* PtSi3P2 (space group P1), Ga on the Si site (Ga_Si) (site 3 of 6), 1 out of 24: HSE (remark: doubtful: it includes the strain energy of another functional's geometry) substitutional energy 0.77 eV
* Na2ZnSn2S6 (space group Fdd2), In substituting for Sn, 1 in 8: HSE substitutional energy 0.97 eV